Crystal & Space group & Theory & Shortest Pd–Al distance [angstrom] & Shortest Sr–Pd distance [angstrom] \\
\hline
Al₄Pd₆Sr & P-6m2, #187 & r²SCAN & 2.52 & 3.22 \\